Computed values

DFT-PBE predicts that TaSbO5 in P2/m has a mean electron effective mass of 0.30 electron masses.
DFT (LDA) predicts that W2S3Se in P3m1 (remark: doubtful: it includes the strain energy of another functional's geometry) has a formation energy of -0.9 eV per atom.
DFT (LDA) predicts that Na₈GaNbO₈ in C2/m, no. 12 has a volume of 14 Å³ per atom.
DFT-PBEsol predicts that GeSb₂Te₄ in I4̄m2, no. 119 has a formation energy of 0.0 eV per atom. In experiments on GeSb2Te4 (phase not stated), the formation enthalpy is -0.136 eV/atom.
DFT-PBE predicts that TiNb in Pmmn, no. 59 has a density of states at the Fermi level of 1.031 states/eV per atom.
revTPSS gives HFeO2 in P-1 (at 2 GPa) (remark: doubtful: the cell isn't fully relaxed) a mean electron effective mass of 4.92 electron masses.
DFT (LDA) gives Li₂TaNbO₆ in R3̄, no. 148 (+0.8% uniaxial strain parallel to [0001]) (remark: doubtful: the k-points may have missed a band edge, or a crossing of bands) a theoretical band gap of 2.9 eV.
PET-OMat-S (machine-learned potential) gives Ba₂TiSnO₆ in Fm3̄m, no. 225 ((001)-plane biaxial strain: +1.2%) a volume of 14 Å³ per atom.
DFT-PBEsol predicts that TaNbBi₂ in Cm, no. 8 has a density of 12.85 g/cm³, a mean distance to the nearest neighbour of 2.850 Å, a lattice constant a of 12.91 Å, a lattice constant b of 3.804 Å, a lattice constant c of 7.622 Å and a β of the conventional cell of 107.2 °.
SCAN gives CuCd₄As₃ in P6̄m2, no. 187 a density of states within about 0.2 eV of the Fermi level of 0.297 states/eV per atom.
rev-vdW-DF2 predicts that Cs₂GeSnBr₂Cl₄ in I4/mmm, no. 139 (remark: without LO-TO splitting) has a highest zone-center phonon frequency of 232 cm⁻¹.
SevenNet-l3i5 (machine-learned potential) predicts that PbCdSe2 in R-3m has a volume of 27 Å³ per atom.
PET-MAD-S 1.6 (machine-learned potential) gives Ba4ScNbSe8 in C2/m a bulk modulus of 47 GPa.
MACE-MPA-0 (machine-learned potential) gives Cd₆S₄TeSe in R3, no. 146 a formation energy of -0.6 eV per atom.
DFT-PBEsol predicts that TaNbO5 in P21/m (-2.4% uniaxial strain along [010]) has an energy relative to the unstrained cell of 6.293 meV/atom and a uniaxial stress, positive in tension of -5.824 GPa.
r2SCAN+rVV10 gives Ge₂SSe in Pmn2₁, no. 31 (remark: doubtful) a mean electron effective mass of 0.32 electron masses.
DFT (LDA) predicts that TaNbW₂Te₈ in P6̄m2, no. 187 has a formation energy of -0.2 eV per atom.
GFN1-xTB (tight binding) predicts that Ga₄AlAs₅ in I4̄m2, no. 119 (remark: without LO-TO splitting) has a highest zone-center phonon frequency of 337 cm⁻¹.
SevenNet-l3i5 (machine-learned potential) predicts that YScTa₂O₈ in P2, no. 3 ((001)-plane biaxial strain: +0.8%) has a volume of 13 Å³ per atom.
DFT (LDA) predicts that cubic CaTiO₃ has a density of 4.082 g/cm³, a mean distance to the nearest neighbour of 2.063 Å, a lattice constant a of 3.810 Å and a mean distance from the Ca site to its 12 nearest neighbours of 2.694 Å. Measurements on it find a = 3.81 Å (perovskite (E2_1), indexed as cubic perovskite type). Measurements on CaTiO3 (perovskite, Pnma) find a density of 4.03 g/cm³ (293 K).
DFT-PBE predicts that Fe in I4/mmm, no. 139 has a lattice constant a of 2.419 Å, a lattice constant c of 3.680 Å, a density of 8.614 g/cm³ and a mean distance to the nearest neighbour of 2.419 Å. In experiments on Fe (cubic), the density is 7.86 g/cm³ (293 K).
DFT-PBE gives W4S7Se in Cm a hole mass (harmonic mean over directions) of 0.657 m_e.
DFT-PBE predicts that TiNbCuRuAl4 in P-4m2 (+3% uniaxial strain along [100]) has a volume of 15 Å³ per atom.
DFT-PBEsol gives TaSi₃C₄ in Pm, no. 6 (external pressure of 3 GPa) (remark: doubtful) a longest distance from Ta to its first shell of neighbours of 2.240 Å.
DFT-PBE predicts that CaHfPd₄P₄ in C2/m, no. 12 (+1% uniaxial strain parallel to [010]) has a density of states within about 0.2 eV of the Fermi level of 0.321 states/eV per atom, an energy relative to the unstrained cell of 0.640 meV/atom and a uniaxial stress, positive in tension of 1.209 GPa.
DFT-PBE gives CsRbMg₂Cl₆ in P6̄m2, no. 187 a lattice constant a of 7.342 Å, a lattice constant c of 6.244 Å, a density of 2.732 g/cm³ and a mean distance to the nearest neighbour of 2.747 Å.
HSE03 gives BN in Fmm2, no. 42 a theoretical band gap of 4.4 eV. Experimentally, BN (phase not stated) has a band gap of 6.4 eV (300 K, indirect).
BLYP gives a two-dimensional (2D) nanosheet of TiSTe (+3% uniaxial strain along the shortest lattice vector, other dimensions fixed) (remark: doubtful) an electron affinity of 4.6 eV.
AIREBO (force field) predicts that a two-dimensional (2D) nanosheet of C (uniaxially strained in-plane by -0.5%, normal to a shortest lattice vector) has a lowest optical phonon at the zone centre (negative if imaginary) of 514.1 cm⁻¹.
DFT-PBEsol gives Sc2Ni2SnS in R3m (+1% biaxial strain in the (0001) plane) a strain normal to the (0001) plane of -0.633 %.
AM05 gives rock-salt NaBr ((001) in-plane biaxial strain of -3.6%, no out-of-plane cell relaxation) a hole mass (harmonic mean over directions) of 0.951 m_e, an energy relative to the unstrained cell of 14.25 meV/atom and a mean in-plane stress, positive in tension of -2.233 GPa.
PBE+D3(BJ) gives MoSnS₃Se in P3m1, no. 156 a volume of 20 Å³ per atom.